{"compound": "SrAg2Al", "space_group": "P63/mmc", "method": "r²SCAN", "ε_1 at 633 nm": -5.8, "imaginary permittivity ε″ at 633 nm": 7.8}
{"compound": "ordered Rb₀.₅K₀.₅BBr₄", "space_group": "R-3", "method": "r2SCAN+rVV10", "electron effective mass m_n* (density of states) [m_e]": 1.4, "effective density of states for electrons at T = 300 K [cm^-3]": 4e+19, "ΔE to next CB [eV]": 0.07, "hole effective mass [m_e]": 4.8, "hole DOS effective mass [m_e]": 6.8, "hole effective density of states (Nv) at 300 K [cm^-3]": 4.4e+20}
{"compound": "Li₃Ce₂USe₆", "space_group": "C2/m", "method": "r²SCAN", "shortest Li–Se bond length [Å]": 2.88, "shortest U–Se bond length [Å]": 2.94, "shortest Ce–Se bond length [Å]": 2.98}
{"compound": "CsAl(SO4)2", "space_group": "P-3m1", "method": "r²SCAN", "shortest S–O bond length [Å]": 1.45, "shortest Al–O bond length [Å]": 1.87, "shortest Cs–O bond length [Å]": 3.13}